DFT results

Gd2O2Te (No. 139); r2SCAN; modulus of rigidity 41 GPa; Young's modulus of elasticity 106 GPa